DFT results

| Compound | Symmetry | Case | Functional | Result |
|---|---|---|---|---|
| TiS₂ | R3̄m | - | r2SCAN+rVV10, harmonic | min. optical phonon freq. at Γ (DFT-r2SCAN, neg. if imag.) 135 1/cm; r2SCAN frequency of the highest-lying Γ phonon before the LO-TO correction 378 1/cm; minimum r2SCAN phonon frequency at cell-doubling zone-boundary points (negative if imaginary) -37 1/cm; ω of the most unstable phonon (r2SCAN, imaginary given as negative, 0 if none) -37 1/cm; ω_max (r2SCAN) 403 1/cm |
| SrHgSeS | Cm | element: Sr | r2SCAN, harmonic | min. optical phonon freq. at Γ (DFT-r2SCAN, neg. if imag.) 51 1/cm; r2SCAN frequency of the highest-lying Γ phonon before the LO-TO correction 346 1/cm; minimum r2SCAN phonon frequency at cell-doubling zone-boundary points (negative if imaginary) 15 1/cm; r2SCAN most negative phonon frequency (0 if no imaginary modes) 0 1/cm; ω_max (r2SCAN) 374 1/cm; phonon DOS centroid (r2SCAN) 129 1/cm |